First-principles data

We ran DFT (r2SCAN) on Cu₅Pd₅Ca₂ (Pmmm, orthorhombic) and found that its volume per atom is 16.2 A^3/atom.
When Al₄Cu₄TeS₇ (Pm, monoclinic) is calculated with SCAN, the volume per atom is 19.2 A^3/atom.